DFT results

When Lu2CuFeO5 (P-6m2) is calculated with r2SCAN+U, the heat of formation is -2.7 eV/atom. We ran r2SCAN+rVV10 on PtSnIrS5 (P-1) and found that its heat of formation is -0.4 eV/atom. When La2MoO6 (C2/c) (no spin) is calculated with r²SCAN, the heat of formation is -3.0 eV/atom. We ran r²SCAN on TiGe2N4 (R-3m) and found that its heat of formation is -0.6 eV/atom. We ran HSE06 on ScMoO4F (P4/nmm) and found that its heat of formation is -2.8 eV/atom. When AgBi2SbO6 (P-1) is calculated with r2SCAN+rVV10, the heat of formation is -1.3 eV/atom. We ran r2SCAN+rVV10 on RbBC8 (P-62m) and found that its heat of formation is -0.1 eV/atom. We ran r²SCAN on Sr2YSnN3 (P63mc) and found that its heat of formation is -0.9 eV/atom. We ran r²SCAN on SiPN3 (Cc) and found that its heat of formation is -0.8 eV/atom. When LaSc2N3 (Pm) is calculated with r²SCAN, the heat of formation is -1.9 eV/atom. We ran r²SCAN on YIrB (I41md) and found that its heat of formation is -0.7 eV/atom. When BaC2 (P42/mnm) is calculated with r2SCAN+rVV10, the heat of formation is 0.0 eV/atom. As measured, BaC2 (I4/mmm) has a formation enthalpy of -74.9 kJ/mol (298.15 K). We ran r2SCAN+rVV10 on Na17Nd11Bi8O36 (Cm) and found that its heat of formation is -2.3 eV/atom. When WSeF2 (P31m) is calculated with r2SCAN+U+rVV10, the heat of formation is -1.7 eV/atom. We ran r²SCAN on GeRu2O6 (Immm) and found that its heat of formation is -1.1 eV/atom. We ran r2SCAN+U on Cu5FeSc2Ga4O13 (P-6m2) and found that its heat of formation is -2.0 eV/atom.